{"compound": "Ru_i in amorphous La2Hf2O7", "system": "net charge +2, mean of per-cell minimum-energy sites", "method": "r²SCAN", "remark": "this method missed its lab check; a learned potential made the glass", "nearest-neighbour distance from Ru [angstrom]": 1.96}